Formula; Space group; Method; Absorption cross section per unit volume of a small sphere in water from 400 to 700 nm [μm²/μm³]; Absorption cross section per unit volume of a small sphere in water from 700 to 1350 nm [μm²/μm³]
GaCuNi2; Fm-3m, no. 225; r2SCAN meta-GGA; 25; 6.2